regular Si-O bond near the interface of monoclinic HfO2(001) on amorphous SiO2, 0.6 Å into the amorphous SiO2 from interface 1, total charge 0, reaction: Si-O + HCl → Si-Cl + H-O by RPBE (remark: one path at one site in one model; the bonds that change differ from those named; an end point may not be fully relaxed; not checked against measurements) -> formation energy of the initial state from the neutral site and gas-phase HCl 0.57 eV, energy of the transition state with respect to the neutral site plus free HCl 2.76 eV, final-state energy relative to the isolated neutral site and gas-phase HCl 1.84 eV